At the GGA-PBEsol level, the band of the torsion of OH bonded to Si (the lower in wavenumber of 2 such; 2 modes per cell) at the reacting site after the step O-SiHCl2* + H2O → O-SiHCl(OH)* + HCl (earlier: SiHCl3 binds at O-H and loses Cl as HCl) on OH-terminated amorphous SiO<sub>2</sub> (4.1 OH nm⁻²) (cell covering 1.5 square nanometres) (remark: not checked against measurements; one small patch, and a learned potential made the glass; the product may have lower forms; less sure, as it couples to atoms that were held; rough, from few k-points) shows an infrared intensity per cell, sum of the two in-plane polarizations of 100 km/mol.
At the DD-PBE0 on HSE06 geometries level, N on Si's site next to Pt on Si's site in diamond cubic Si (Fd-3m) (charge 0, spin 1/2, about C1 symmetry, nucleus: Si with 4 Si at 2.35 to 2.37 Å, 5.96 Å from the atom with the most spin) (remark: this charge is never the stable one) shows a net spin within the atom's Voronoi cell of 0.026 electrons.
According to PBEsol ΔSCF on r2SCAN+rVV10 geometries, a Cl atom (bonded to B, and to Ti of the surface; one of 3 alike) of intact adsorbed BCl3 on bare TiN (100) substrate (0.86 nm⁻² coverage) (remark: its lab check passed, but had no case like this) has a binding energy of the Cl 2p3/2 photoemission line (zero at the Fermi level, calibrated using one measured line) of 200.04 eV.
According to r²SCAN, an In atom (bonded to 6 O; 2.60 Å from the defect) at an O vacancy holding two H (charge +2; as one H on metal and a hydroxyl; the missing O was bonded to 2 Ga and 2 Zn; nearest metals Ga at 1.8 Å, Ga at 1.9 Å, Zn at 2.6 Å, Zn at 3.4 Å and Zn at 3.6 Å) in reduced-density amorphous InGaZnO<sub>4</sub> (ρ = 5.24 g cm⁻³) (remark: not checked against measurements; a learned potential made the glass; includes a lasting rearrangement of the glass; without the cell's charged background, about 0.2 eV higher per unit of positive charge; with the core hole its sign may differ) has an initial-state In 1s core-level binding energy shift relative to the In average in the defect-free film of -0.22 eV and an initial-state In 1s core-level shift (CLS) from the same atom's binding energy in the pristine structure of -0.07 eV.
According to r2SCAN+rVV10, a free-standing (001) film of 6 cation layers cut from polar orthorhombic (Pca21) HfO2 (polar axis c, with 2 × (F⁻ added on the positive face and O replaced by F on the negative face) per 26 Å² cell, faces named by its polarization as cut) (remark: not checked against measurements; the film left that phase as it relaxed, and what it became depends on the search) has a slab excess energy over the bulk crystal and isolated HF and H<sub>2</sub>O at 0 K, divided by the combined area of both faces of 0.021 J m-2, an E<sub>rel</sub> w.r.t. bulk monoclinic P21/c, HF(g) and H<sub>2</sub>O(g) at 0 K of 50.6 meV per cation and a vacuum level difference between the polar faces (positive minus negative) of 0.00 eV.
At the ωB97X-D3(BJ) level, gaseous Rh(O)H2⁻ (singlet, anion of: dihydridooxorhodium) shows a Rh–O distance of 1.721 Å, a distance from central Rh to ligand H of 1.570 Å, an angle subtended at Rh by two H atoms of 89 ° and a hydrogen–rhodium–oxygen angle of 118 °.
At the optB88-vdW//r2SCAN+rVV10 level, the reaction [C3H7O]* + Ru(EtCp)2 → EtCp* + [C3H7O]Ru(EtCp) (Ru(EtCp)2 = bis(ethylcyclopentadienyl)ruthenium) at a full inhibitor layer of isopropanol (bound by iPrOH → C3H7O* + ½ H2; 3.8 per nm²) on bare Ru(0001) (1.57 nm² cell) (remark: not checked against measurements; from a constrained structure, not a true saddle; the products lie above the transition state; the top may be a constrained point on the way into the layer) shows an apparent barrier (transition state vs. separated reactants) of 1.53 eV.
At the r²SCAN level, the zinc-blende phase of GaN in which beryllium substitution for 12.5% of the cations is compensated by vacancies on 4.17% of the nitrogen sublattice (zero pressure, one Ga<sub>42</sub>Be<sub>6</sub>N<sub>46</sub> SQS) (remark: not checked against measurements) shows an a of 4.459 Å.
At the LDA level, HfO<sub>2</sub> (polar orthorhombic Pca2₁) doped with La on 6.25% of the cation sublattice and charge-balanced by vacancies on 1.56% of O sites (film orientation (001), +1% biaxial strain, Hf<sub>30</sub>La<sub>2</sub>O<sub>63</sub> simulation cell, one quasi-random structure) (remark: not checked against measurements) shows a one third of the trace of the static dielectric tensor at fixed strain of 22.9, a low-frequency dielectric constant along the growth direction at constant strain of 23.1, a tr(ε<sub>∞</sub>)/3 of 5.13, a clamped static relative permittivity along a (long axis) of 20.6, a b-axis static k value at fixed strain of 25.0 and a static dielectric constant parallel to the polarization axis c at constant strain of 23.1.
According to HSE06 ΔSCF on r2SCAN geometries, an In atom (neighbours O at 2.08, 2.19, 2.23, 2.27 and 2.34 Å; H at 1.84 Å; nearest metal In at 3.25 Å; 1.84 Å from the defect) at interstitial H (charge -1; as H on metal; nearest metals In at 1.8 Å, In at 2.1 Å, In at 2.8 Å, In at 2.8 Å and In at 2.8 Å) in amorphous oxide with a metal composition of In:Ga:Zn = 10:1:1 (remark: not checked against measurements; a learned potential made the glass; usually not the lowest form at this charge; without the cell's charged background, about 0.2 eV higher per unit of positive charge) has a core-electron binding energy shift ΔCEBE of In 3d from the In mean in the defect-free film of -0.03 eV.
At the r²SCAN level, a Ga atom (bonded to 4 O; 3.59 Å from the defect) at an O vacancy (charge 0; the missing O was bonded to 3 In; nearest metals In at 1.7 Å, In at 1.8 Å, In at 2.2 Å, In at 3.2 Å and Ga at 3.6 Å) in amorphous In-Ga-Zn oxide (In:Ga:Zn = 3:1:1) (remark: such values missed their lab check; a learned potential made the glass) shows a C_Q(⁷¹Ga) of -17.8 MHz and a quadrupole asymmetry parameter η of 0.44.
At the GGA-PBEsol level, a vacancy on the bcc Mo(111) surface (ideal bulk-truncated surface) (remark: the same calculation in r2SCAN missed its lab check on pure metals' adatoms; this ideal face wouldn't be stable in equilibrium) shows a migration barrier of 1.54 eV and an activation energy of diffusion, formation plus migration of 2.19 eV.
According to ωB97M-V/SMD//B3LYP-D4, the wet-etch step in which aqueous HF<sub>2</sub>⁻ breaks the Si-H bond of the silicon model cluster SiH(SiH<sub>3</sub>)<sub>2</sub>-H (1 M etchant, 3 more waters treated explicitly, associative channel) (remark: this method missed its lab check) has a ΔG‡ at 25 °C (maximum rise in G from the reactants or any prior minimum) of 76.8 kJ mol⁻¹, a log10 of the pseudo-first-order Eyring rate constant per bond in s⁻¹ at 25 °C and 1 mol/L etchant of -0.7 and a log10 of the dilute-limit bimolecular TST rate constant per bond in M⁻¹ s⁻¹ at 25 °C of -0.7.
According to PBEsol ΔSCF on r2SCAN+rVV10 geometries, an O atom (bonded to C, and to 2 Al of the surface) of intact adsorbed HCHO on bare NiAl (110) substrate (1.08 nm⁻² coverage) (remark: not checked against measurements) has a chemical shift of the oxygen 1s binding energy relative to oxygen bonded to carbon in HCHO vapour, corrected by adding the work function of the adsorbate-free surface of -3.41 eV.
At the r2SCAN+rVV10 level, a wurtzite Al<sub>0.67</sub>Sc<sub>0.33</sub>N(0001) capacitor with short-circuited Al(111) electrodes (8 cation planes thick, ordered alloy with zigzag chains of the rarer cation, fcc Al strained to fit the film, abrupt single-domain model, with 2/3 N added for each outermost cation at its top interface, polarized away from the top interface, at the interface that the polarization points toward) (remark: not checked against measurements; an electrode reconstructed) shows an areal density of Al(film)–Al(electrode) contacts of 3.6 per nm², a shortest contact length between film Al and electrode Al atoms of 2.74 Å, an average length of contacts between film Al and electrode Al atoms of 2.74 Å, an areal density of Sc(film)–Al(electrode) contacts of 10.9 per nm², a minimum distance between Sc in the film and Al in the electrode of 3.06 Å and a mean interfacial bond length between film Sc and electrode Al of 3.12 Å.
At the HSE level, the complex formed by As at the N position and a vacant Ga site (As<sub>N</sub>–Va<sub>Ga</sub>) in GaN (spin state with total moment 1 μB for defect charge 0 and 0 μB for defect charge -1) (remark: the same atoms are lower as another defect; it has rearranged away from the named sites; other motions may carry the capture; the carrier changes its orbital on the way; one vibration describes it poorly; one charge is never the lowest (negative U); such barriers missed their lab check, and real ones can be far lower) shows a ΔE<sub>b</sub> for h⁺ capture (Marcus), initial charge state -1 of 0.54 eV.